Compound; Space group; Method; Result
LiNdTiO4; P4/nmm; DFT-r2SCAN; effective mass of electrons in the (001) plane 0.61 m0
Cs4BaP6O18; P31c, trigonal; DFT-r2SCAN; "effective mass of electrons in the (001) plane 0.52 m0; electron effective mass along c 0.51 m0"
CuV4O11; Cm, monoclinic; DFT-r2SCAN; "electron effective mass me* at 3° from c 5.1 m0; effective mass of electrons at an angle of 3° to the normal of the (100) plane 9.3 m0; electron effective mass along the b axis 12 m0"
Nd2W3O12 (neodymium tungstate); C2/c, monoclinic; DFT-r2SCAN; "effective mass mn* for electrons 13° away from [10−1] 1.4 m0; electron effective mass along the b axis 2.2 m0; effective mass mn* for electrons 11° away from [101] 2.7 m0"